We ran r2SCAN on tetragonal Cu$_2$Sc$_5$Te in I4/mcm, tetragonal and found that its nearest-neighbour bond length d(Sc–Cu) is 2.69 Å and its nearest-neighbour bond length d(Sc–Te) is 2.97 Å. We ran r2SCAN on CaY2S4 in Cmcm and found that its single-crystal elastic constant C44 is 32.1 GPa, its single-crystal elastic constant C55 is 19.8 GPa and its single-crystal elastic constant C66 is 48.0 GPa. When hexagonal Cl$_6$OSr$_4$ in P6$_3$mc, hexagonal is calculated with r2SCAN+rVV10, the V$_{zz}$(O) is 0.53 ×10²¹ V/m², the EFG asymmetry (O) is 0.00, the O quadrupolar coupling constant C$_Q$ (absolute value) is 0.330 MHz and the position of the highest-frequency peak in the oxygen NQR spectrum is 0.099 MHz. We ran r2SCAN on orthorhombic AgIn$_2$Y$_2$ in Amm2, orthorhombic and found that its B$_0$ is 66 GPa.